Crystal & Functional & Remark & Energy change on dissociation at 0 K [eV] \\
\hline
loss of H⁻ from gaseous PtH2⁻ to give PtH & ωB97M-V//ωB97X-D3(BJ) & not checked against measurements; includes a large, rough spin-orbit shift & 2.99 \\